MS0 gives tetragonal Y2HfIr3 (space group P4/mmm) a mean atomic volume of 18.8 Å³/atom.